Task: estimate the DFT-PBEsol result for K2CdSnS4 in #82.
Answer: volume 28.2 Å³ per atom

Task: estimate the hybrid DFT (HSE06) result for WRuCoNi in Pmmm (+1% biaxial strain in the (001) plane).
Answer: net magnetic moment 0.45 μB per atom

Q: What does r2SCAN+D3(BJ)-ATM give for Zn3BiI3 in Pm?
A: The calculated band gap is 0.77 eV.

Task: estimate the DFT-PBEsol result for Al4GaNAs4 in #82.
Answer: elastic constant C13 68.10 GPa, elastic constant C33 127.6 GPa, elastic constant C44 62.93 GPa, Poisson's ratio (Hill average) 0.273, Vickers hardness (empirical estimate) 7.086 GPa and longitudinal speed of sound in a polycrystal 5.994 km/s

Q: What does SevenNet-l3i5 (machine-learned potential) give for Au2AgPd3In2 in C222 (remark: without LO-TO splitting)?
A: The highest zone-center phonon frequency is 160 cm⁻¹.

Q: What does r2SCAN+rVV10 give for In2ZrCl6 in #164?
A: The formation energy is -1.69 eV per atom.

Q: What does SevenNet-l3i5 (machine-learned potential) give for Ca4AlGa3O10 in Fmm2?
A: The formation energy is -2.52 eV per atom.

Q: What does PET-MAD-S 1.6 (machine-learned potential) give for Ag2GeS2Te in #36 (+4.5% shear strain between [010] and [001])?
A: The lowest optical phonon at the zone centre (negative if imaginary) is 23.49 cm⁻¹.

Task: estimate the DFT (LDA) result for KTlSi in #187 (remark: doubtful: it includes the strain energy of another functional's geometry).
Answer: formation energy 0.06 eV per atom

Q: What does HSEsol give for YCuGa5 in #123?
A: The density of states within about 0.2 eV of the Fermi level is 0.288 states/eV per atom.

Task: estimate the hybrid DFT (HSE06) result for MgTiNi4 in #216 (on the lattice of MgHfNi4).
Answer: calculated band gap 0.00 eV

Task: estimate the r2SCAN+SOC result for Tl3BiTe4 in #139.
Answer: density of states within about 0.2 eV of the Fermi level 0.499 states/eV per atom